DFT results

## Ca-Y-Ag compound Ca$_4$YAg$_5$ (P4/mmm)
r2SCAN meta-GGA results
number of electrons in occupied 4d states per Y atom: 2.3
barycentre of the filled part of the Y 4d band referenced to the Fermi energy: -1.88 eV
number of electrons in occupied 4d states per Ag atom: 9.9
barycentre of the filled part of the Ag 4d band referenced to the Fermi energy: -5.09 eV